First-principles data

Within rev-vdW-DF2, EuPO$_4$ [P2$_1$/c] is found to have a calculated electronic band gap of 0.00 eV.
Within r2SCAN, the chromium boride Cr$_5$B$_3$ [I4/mcm] is found to have an a-axis lattice constant of 5.408 Å and a c-axis length of 9.860 Å. Experiment gives Cr5B3 (I4/mcm) a = 5.473 Å (tetragonal).